Task: estimate the HSE03 result for Sc₂In₃AlN₆ (P3m1).
Answer: calculated minimum vertical band gap 2.401 eV